Calculated properties

plasma-free ALD of ZrSi₂ on the Si-terminated (021) face of ZrSi₂ (axes ordered c < a < b) with alternating ZrF₄ and Si₂H₆ pulses, ZrF₄ first, doses: 10 Pa for 2 s then 100 Pa for 10 s, with 5 s purges; a mean-field microkinetic model on r2SCAN+rVV10//rev-vdW-DF2 (worse than guessing on published processes) (remark: this model missed its lab check; some by-products' volatility is assumed; self-limited growth); net Si GPC at 400 °C 1.9 atoms/nm²; net Zr GPC at 400 °C 0.93 atoms/nm²